Simulation summary

At the r2SCAN level, the (210) orthorhombic Sc2BiTe surface in Pbcm, #57 shows a γ_surf of 0.75 J/m2.

According to r2SCAN, the (101) tetragonal TaMn3Pd12 surface in I4/mmm, #139 has a γ_surf of 1.60 J/m2.

At the r2SCAN+rVV10 level, the (011) orthorhombic BaMnS2 surface in Pnma, #62 shows a γ_surf of 0.66 J/m2.

According to r2SCAN, the (101) monoclinic Sc3Te2Se2 surface in C2/m, #12 has a γ_surf of 0.46 J/m2.

According to r2SCAN, the (112) tetragonal Ba3GeO5 surface in I4/mcm, #140 has a γ_surf of 0.77 J/m2.

At the r2SCAN level, the (010) orthorhombic MoRh2 surface in Pnma, #62 shows a γ_surf of 2.64 J/m2.

According to PBEsol, the (170) surface of YGe3 in Cmcm has a γ_surf of 1.05 J/m2.

At the r2SCAN level, the (11-20) trigonal MgZnO2 surface in P3m1, #156 shows a γ_surf of 1.35 J/m2.